Calculated properties

crystal, system, theory, remark, migration barrier of the interstitial H (along [-101]) [eV], migration barrier of the interstitial H (along [1-21]) [eV]
H diffusion along the coincidence interface of Ir(111) with N-terminated WC-type TaN(0001), "domain-matched at 16:13 surface unit cells, 13.9° twist, TaN carrying strains of 2.7% and 2.7%", r²SCAN, this method missed its lab check; an idealized interface, 0.88, 0.88